First-principles data

mTASK run on ordered CdS0.5Te0.5 in I-42d finished: calculated smallest direct gap = 2.233 eV
PET-OMat-S (machine-learned potential) run on Sc4SnAsTe2 in P2/m (remark: without LO-TO splitting) finished: highest zone-center phonon = 228 cm⁻¹
DFT (PBEsol) run on BaLuLiTe3 in P21/m finished: formation energy = -1.4 eV per atom
PET-OMat-S (machine-learned potential) run on ZrTa2Fe3 in P4/mmm finished: shear modulus (Hill average) = 60.47 GPa, Young's modulus (Hill average) = 163.6 GPa, elastic constant C11 = 284.1 GPa, elastic constant C12 = 134.3 GPa, elastic constant C13 = 136.8 GPa, elastic constant C33 = 282.3 GPa
rMS-RPBEl run on ZrTiV3Ir in R3m (remark: doubtful: it includes the strain energy of another functional's geometry) finished: formation energy = -0.4 eV per atom
DD-r²SCANH run on Be3CdS4 in P-43m, on the lattice of Be3ZnS4 finished: calculated band gap = 4.5 eV
DFT (r2SCAN) run on ordered In0.25Ga0.75P0.25Sb0.75 in Amm2 finished: volume = 28 Å³ per atom
SCAN run on Cd2HgSSe2 in Cmc21 (remark: doubtful: it includes the strain energy of another functional's geometry) finished: formation energy = -0.5 eV per atom
hybrid DFT (HSE06) run on WAs4 in C2/c (remark: doubtful: it includes the strain energy of another functional's geometry) finished: formation energy = 0.0 eV per atom
rev-vdW-DF2 run on TlGaCl6 in C2 finished: lowest optical phonon at the zone centre (negative if imaginary) = 47.01 cm⁻¹, onset of strong absorption (10 per μm) = 2.606 eV, reflectance at 589 nm = 17.05 %, refractive index at 589 nm = 2.407, extinction coefficient at 589 nm = 0.002, refractive index at 193 nm = 2.489
hybrid DFT (HSE06) run on ordered Cd0.5Mg0.5Se in Pmmn, lattice fixed to that of PbMgSe2 finished: reflectance at 589 nm = 24.04 %, refractive index at 589 nm = 2.870, refractive index at 193 nm = 2.358, extinction coefficient at 193 nm = 1.492
hybrid DFT (HSE06) run on ordered RuAs1.5P0.5 in Pm, +2.4% equibiaxial strain in (001) finished: lattice constant a = 5.453 Å, lattice constant b = 3.008 Å, lattice constant c = 6.050 Å, density = 7.662 g/cm³, mean distance to the nearest neighbour = 2.400 Å, shortest distance from As to its first shell of neighbours = 2.434 Å
r²SCAN+rVV10 run on Al2B5N4Sb3 in R3m finished: density = 5.032 g/cm³, mean distance to the nearest neighbour = 1.834 Å, lattice constant a = 3.027 Å, lattice constant c = 66.05 Å, mean distance from the Sb site to its first shell of neighbours = 2.251 Å
DFT (r2SCAN) run on CsLiZnTe2 in I-4m2 finished: electron effective mass = 0.22 electron masses
MACE-MPA-0 (machine-learned potential) run on CaMnO2 in P4/mmm (remark: not the ground state) finished: volume = 13 Å³ per atom
DFT (r2SCAN) run on Zr3W3Ir2 in Pmm2 finished: formation energy = -0.2 eV per atom